the lutetium ruthenium germanide Lu3Ru2Ge3 (space group Cmcm, No. 63) (structure optimized with r2SCAN, axes chosen so that c > b > a) was studied in LAK + Boltzmann transport with a constant mean free path (remark: not checked against measurements), where its transverse orbital magnetoresistance Δρ/ρ at Bλ = 100 T nm (averaged over three axes) equals 1.5 %, its transverse orbital magnetoresistance Δρ/ρ at Bλ = 1000 T nm (averaged over three axes) equals 38 %, its longitudinal orbital magnetoresistance Δρ/ρ at Bℓ = 100 T nm, averaged over three axes equals 0.58 % and its longitudinal orbital magnetoresistance Δρ/ρ at Bℓ = 1000 T nm, averaged over three axes equals 10 %.
LiSn (space group P2/m) (r2SCAN structure, axes b < a < c) was studied in HSE06 + Boltzmann transport with a constant mean free path (remark: not checked against measurements), where its transverse orbital magnetoresistance Δρ/ρ at Bλ = 100 T nm (averaged over three axes) equals 3.1 %, its transverse orbital magnetoresistance Δρ/ρ at Bλ = 1000 T nm (averaged over three axes) equals 56 %, its longitudinal orbital magnetoresistance Δρ/ρ at Bℓ = 100 T nm, averaged over three axes equals 1.5 % and its longitudinal orbital magnetoresistance Δρ/ρ at Bℓ = 1000 T nm, averaged over three axes equals 29 %.
LaMg2Ni intermetallic (space group Cmcm, No. 63) (after r2SCAN structural relaxation, unit cell with a < c < b) was studied in r2SCAN with spin–orbit coupling + Boltzmann transport with a constant mean free path (remark: not checked against measurements), where its transverse orbital magnetoresistance Δρ/ρ at Bλ = 100 T nm (averaged over three axes) equals 3.4 %, its transverse orbital magnetoresistance Δρ/ρ at Bλ = 1000 T nm (averaged over three axes) equals 95 %, its longitudinal orbital magnetoresistance Δρ/ρ at Bℓ = 100 T nm, averaged over three axes equals 1.6 % and its longitudinal orbital magnetoresistance Δρ/ρ at Bℓ = 1000 T nm, averaged over three axes equals 30 %.
Ti3Ni4 intermetallic (space group R-3, No. 148) (r2SCAN-relaxed structure) was studied in LAK + Boltzmann transport with a constant mean free path (remark: not checked against measurements), where its transverse orbital magnetoresistance Δρ/ρ at Bλ = 100 T nm (averaged over three axes) equals 3.0 %, its transverse orbital magnetoresistance Δρ/ρ at Bλ = 1000 T nm (averaged over three axes) equals 64 %, its longitudinal orbital magnetoresistance Δρ/ρ at Bℓ = 100 T nm, averaged over three axes equals 1.8 % and its longitudinal orbital magnetoresistance Δρ/ρ at Bℓ = 1000 T nm, averaged over three axes equals 33 %.
the lutetium palladium germanide LuPd2Ge (space group Pnma, No. 62) (r²SCAN geometry, cell setting with c < b < a) was studied in r2SCAN + Boltzmann transport with a constant mean free path (remark: not checked against measurements), where its transverse orbital magnetoresistance Δρ/ρ at Bλ = 100 T nm (averaged over three axes) equals 2.6 %, its transverse orbital magnetoresistance Δρ/ρ at Bλ = 1000 T nm (averaged over three axes) equals 66 %, its longitudinal orbital magnetoresistance Δρ/ρ at Bℓ = 100 T nm, averaged over three axes equals 1.3 % and its longitudinal orbital magnetoresistance Δρ/ρ at Bℓ = 1000 T nm, averaged over three axes equals 22 %.
Within r2SCAN + Boltzmann transport with a constant mean free path, the thallium telluride TlTe (space group I4/mcm, No. 140) (r2SCAN-relaxed structure) (remark: not checked against measurements; without dispersion, so weakly bound layers or chains may lie too far apart) is found to have a transverse orbital magnetoresistance Δρ/ρ at Bλ = 100 T nm (averaged over three axes) of 4.0 %, a transverse orbital magnetoresistance Δρ/ρ at Bλ = 1000 T nm (averaged over three axes) of 61 %, a longitudinal orbital magnetoresistance Δρ/ρ at Bℓ = 100 T nm, averaged over three axes of 1.9 % and a longitudinal orbital magnetoresistance Δρ/ρ at Bℓ = 1000 T nm, averaged over three axes of 15 %.
antiperovskite La3AlN (space group Pm-3m) (r2SCAN structure) was studied in r2SCAN + Boltzmann transport with a constant mean free path (remark: not checked against measurements; without dispersion, so weakly bound layers or chains may lie too far apart), where its transverse orbital magnetoresistance Δρ/ρ at Bλ = 100 T nm (averaged over three axes) equals 1.3 %, its transverse orbital magnetoresistance Δρ/ρ at Bλ = 1000 T nm (averaged over three axes) equals 26 %, its longitudinal orbital magnetoresistance Δρ/ρ at Bℓ = 100 T nm, averaged over three axes equals 0.46 % and its longitudinal orbital magnetoresistance Δρ/ρ at Bℓ = 1000 T nm, averaged over three axes equals 4.9 %.
Y2Ni2In intermetallic (space group Cmmm, No. 65) (structure optimized with r2SCAN, axes chosen so that b > a > c) was studied in LAK + Boltzmann transport with a constant mean free path (remark: not checked against measurements), where its transverse orbital magnetoresistance Δρ/ρ at Bλ = 100 T nm (averaged over three axes) equals 1.9 %, its transverse orbital magnetoresistance Δρ/ρ at Bλ = 1000 T nm (averaged over three axes) equals 49 %, its longitudinal orbital magnetoresistance Δρ/ρ at Bℓ = 100 T nm, averaged over three axes equals 0.76 % and its longitudinal orbital magnetoresistance Δρ/ρ at Bℓ = 1000 T nm, averaged over three axes equals 15 %.
the nickel palladium arsenide NiPdAs (space group P-62m, No. 189) (r2SCAN-relaxed structure) was studied in HSE06 + Boltzmann transport with a constant mean free path (remark: not checked against measurements), where its transverse orbital magnetoresistance Δρ/ρ at Bλ = 100 T nm (averaged over three axes) equals 1.4 %, its transverse orbital magnetoresistance Δρ/ρ at Bλ = 1000 T nm (averaged over three axes) equals 38 %, its longitudinal orbital magnetoresistance Δρ/ρ at Bℓ = 100 T nm, averaged over three axes equals 0.66 % and its longitudinal orbital magnetoresistance Δρ/ρ at Bℓ = 1000 T nm, averaged over three axes equals 16 %.
Sc3RhC4 (space group Immm) (r2SCAN structure, axes a < b < c) was studied in r2SCAN + Boltzmann transport with a constant mean free path (remark: not checked against measurements; the lattice has imaginary phonons at 295 K in one or more functionals), where its transverse orbital magnetoresistance Δρ/ρ at Bλ = 100 T nm (averaged over three axes) equals 0.67 %, its transverse orbital magnetoresistance Δρ/ρ at Bλ = 1000 T nm (averaged over three axes) equals 27 %, its longitudinal orbital magnetoresistance Δρ/ρ at Bℓ = 100 T nm, averaged over three axes equals 0.17 % and its longitudinal orbital magnetoresistance Δρ/ρ at Bℓ = 1000 T nm, averaged over three axes equals 4.2 %.
Within r2SCAN with spin–orbit coupling + Boltzmann transport with a constant mean free path, the zirconium cobalt boride ZrCo3B2 (space group R-3m, No. 166) (r2SCAN-relaxed structure) (remark: not checked against measurements) is found to have a transverse orbital magnetoresistance Δρ/ρ at Bλ = 100 T nm (averaged over three axes) of 1.3 %, a transverse orbital magnetoresistance Δρ/ρ at Bλ = 1000 T nm (averaged over three axes) of 31 %, a longitudinal orbital magnetoresistance Δρ/ρ at Bℓ = 100 T nm, averaged over three axes of 0.57 % and a longitudinal orbital magnetoresistance Δρ/ρ at Bℓ = 1000 T nm, averaged over three axes of 11 %.
the lutetium gold germanide LuAuGe (space group P6_3mc, No. 186) (r2SCAN-relaxed structure) was studied in PBEsol + Boltzmann transport with a constant mean free path (remark: not checked against measurements), where its transverse orbital magnetoresistance Δρ/ρ at Bλ = 100 T nm (averaged over three axes) equals 2.6 %, its transverse orbital magnetoresistance Δρ/ρ at Bλ = 1000 T nm (averaged over three axes) equals 110 %, its longitudinal orbital magnetoresistance Δρ/ρ at Bℓ = 100 T nm, averaged over three axes equals 0.60 % and its longitudinal orbital magnetoresistance Δρ/ρ at Bℓ = 1000 T nm, averaged over three axes equals 13 %.